Simulation summary

At the HSE03+SOC level, NbSeI [F-43m, #216] (remark: doubtful: the cell's symmetry or starting geometry may have kept it from a lower structure) shows a calculated E_g of 0.00 eV.
At the r2SCAN level, the (100) La4GaSb surface [C2/c, #15] (8.2 Å film) shows a surface energy σ of 1.01 J m-2.
At the vdW-DF2 level, substitutional Sb on the Te site (Sb_Te) (site 4 of 4) in Pb4SnSTe4 [Cm, #8] (1 in 12) shows a ΔE_sub of 1.44 eV.
According to vdW-DF2, substitutional Y on the Ba site (Y_Ba) (4-fold site) in ordered Ba2.5Sr0.5Mg2 [P4/mmm, #123] (1 in 20) has a density of electronic states g(E) within roughly 0.4 eV on either side of the Fermi level of 1.137 states/eV per atom.
According to PBEsol+D3(BJ), a neutral In vacancy (V_In) (next to 1 N) in In3NP2 [P3m1, #156] (under +0.8% of biaxial strain in the (0001) plane ({111} on the underlying cubic axes), 24-atom cell, from the pure elements) (remark: doubtful: it includes the strain energy of another functional's geometry) has an energy of formation of 4.06 eV.
According to HSE06, HgZn2S3 [Pmm2] has a calculated width of the largest electronic gap close to E_F of 1.933 eV and a calculated energy separation between the highest filled and lowest empty states of 1.933 eV.
At the HSE06 level, substitutional Mg on the Ge site (Mg_Ge) in orthorhombic copper metagermanate [Pmma, #51] (1 in 6) (remark: not the ground state) shows a calculated energy separation between the highest filled and lowest empty states of 1.084 eV, a net spin magnetisation per cell of 4 μB and a largest atomic spin magnetic moment of 0.773 μB.
According to r2SCAN, CePdAl3 [I4mm] has a density of electronic states g(E) within roughly 0.2 eV on either side of the Fermi level of 1.284 states/eV per atom.
According to PBEsol, InGa2AlS6 [C2/c] has a Voigt–Reuss–Hill shear modulus of 33.05 GPa, a Young's modulus (Voigt–Reuss–Hill average) of 86.08 GPa, a Voigt-Reuss-Hill Poisson ratio ν_VRH of 0.302, a polycrystalline longitudinal elastic wave velocity v_l of 5.456 km/s and a transverse acoustic velocity v_T in polycrystalline form of 2.905 km/s.
According to sX-LDA, the (110) β-sodium tetrahydridoborate surface [P42/nmc, #137] (9.0 Å film) has a calculated E_g of 6.86 eV.
At the r2SCAN+SOC level, substitutional Pt on the Au site (Pt_Au) (site 4 of 4) in CaAu4Al8Si [P4mm, #99] (1 in 8) shows a density of electronic states g(E) within roughly 0.4 eV on either side of the Fermi level of 0.272 states/eV per atom.
At the WC level, a neutral O interstitial in CdZnS2 [P-4m2] (32-atom cell, from the pure elements) (remark: doubtful: it includes the strain energy of another functional's geometry) shows an energy of formation of 0.18 eV.
At the LDA level, the (101) MoIr surface [P4/mmm, #123] (8.9 Å film) (remark: doubtful: it includes the strain energy of another functional's geometry) shows a surface energy σ of 2.93 J m-2.
At the PBEsol level, FeRu3Ga2 [Amm2, #38] (remark: doubtful: it relaxed to a cell whose proportions differ from the given one's by over 8%) shows a density of electronic states g(E) within roughly 0.4 eV on either side of the Fermi level of 0.775 states/eV per atom, a spin polarization near the Fermi level of 4.18 %, a largest atomic spin magnetic moment of 2.403 μB and a ΔE_mix vs. Cmcm Fe2Ga and Cmcm Ru2Ga of -8.623 meV/atom.
According to LDA, the (110) Fe5AlSi4 surface [P4/mmm, #123] (7.8 Å film) has a WF of 5.02 eV.
At the r2SCAN level, FrGaSSe [P-1, #2] shows a calculated minimum direct band gap of 3.139 eV.
At the PET-MAD-S 1.6 (machine-learned potential) level, SnPb2Mg2Se2Te3 [Imm2, #44] shows a ΔH_f of -0.73 eV/atom.
At the HSE06 level, Ca3S5O [Imm2] shows a calculated E_g of 1.97 eV.
At the r2SCAN level, Mn substituting for Cu in CuAl7 [P4/mmm] (1 in 8) shows a unit-cell edge length a of 3.961 Å, a cell length c of 7.801 Å, an average bond length at the dopant site (12 nearest neighbors) of 2.757 Å and a lattice volume change on a per-atom basis of 0.119 %.
At the BEEF-vdW level, the (11-20) surface of Mg3Y4Bi [R-3m] (10.6 Å film) shows a WF of 3.77 eV.
According to HISS, a film with its surfaces parallel to the (001) planes of Ag4Cu (about 11 Å thick ({103} on the underlying tetragonal axes), with Pd for the outermost Ag) has a WF of 4.67 eV.
According to HSE06, the (100) Sr2As surface [I4/mmm, #139] (4.8 Å film) has an ionization energy of 2.21 eV.
According to HSE06, the (0001) VMo6 surface [R-3m, #166] (18.8 Å film) has a density of electronic states g(E) within roughly 0.2 eV on either side of the Fermi level of 0.439 states/eV per atom.
At the PET-OMat-S (machine-learned potential) level, Cs2RbI3Br6 [C2/m, #12] shows a cell volume per atom of 43.2 Å3/atom.
According to MACE-MPA-0 (machine-learned potential), LaRuNiGa2 [P4/nmm, #129] has a minimum optical phonon frequency ω_min at the Γ point (imaginary modes negative) of 11.93 cm^-1.
According to TM, FeSi-type OsSi [P213] has a median optical transition energy of 2.776 eV.
According to r2SCAN+SOC, a neutral Sc vacancy (12-fold site) in Sc6IrSb2 [P31m] (27-atom cell) has a density of electronic states g(E) within roughly 0.4 eV on either side of the Fermi level of 0.870 states/eV per atom.
At the mBEEF level, the (110) La2AgCu surface [P4/mmm, #123] (13.1 Å film) shows a WF of 2.83 eV.
According to r2SCAN, NaBaGaF6 [P312, #149] has a calculated width of the largest electronic gap close to E_F of 7.100 eV and a calculated energy separation between the highest filled and lowest empty states of 7.100 eV.
At the mBEEF level, NiIn2Te4 [I-4, #82] shows a density of electronic states g(E) within roughly 0.4 eV on either side of the Fermi level of 0.743 states/eV per atom.
At the LDA level, the (11-20) Ga4AlPSb4 surface [R3m, #160] (4.2 Å film) (remark: doubtful: it includes the strain energy of another functional's geometry) shows a surface energy σ of 0.53 J m-2.
According to vdW-DF2, MgCdHgTe3 [P-4m2] has a calculated width of the largest electronic gap close to E_F of 0.622 eV and a calculated energy separation between the highest filled and lowest empty states of 0.622 eV.